Simulation summary

## 1T-PtSe2, neutral native platinum interstitial, 27-atom simulation cell, -1.5% equibiaxial strain parallel to (0001)
PBE+D3(BJ) results
largest shift of a host atom: 0.240 Å

## ordered Sn1.5Ge0.5C in P3m1, trigonal, (11-20)-oriented surface, 3.8 Å thin film
GGA-PBE results
electron affinity: 4.13 eV

## HfZr2N4 in I-42d, tetragonal
r2SCAN meta-GGA results
electron effective mass: 0.59 m_e

## RuAl, film with its surfaces parallel to the (110) planes, approximately 8 Å thick, with Si on the outermost Al sites
GGA-PBE results
mean distance to the nearest neighbour: 2.525 Å
height between the outermost atoms: 6.342 Å
distance from a replaced site to the nearest atom of the rest of the film: 2.472 Å